Simulation summary

TiSSe in P6_3mc, hexagonal, atomically thin sheet, thickness 1 layer; optB88-vdW; density of states within about 0.2 eV of the Fermi level 0.201 states/eV per atom